DFT results

compound	symmetry	system	method	net spin moment [μB per atom]	experiment
siderite (iron(II) carbonate)	-	biaxially strained by -2% in the (11-20) plane	PBEsol	0.80	-
B20 manganese silicide	P213, #198	-	MS2	0.50	saturation moment per atom = 0.2 μB (B20, spontaneous moment per Mn; helimagnetic in zero field)
orthorhombic Na2GdSi4	Ima2, #46	-	PBE+U	1.07	-
orthorhombic MnFe2Pd4Ni5	Pmm2, #25	+2% (001) biaxial strain, out-of-plane dimension fixed	PBEsol	1.20	-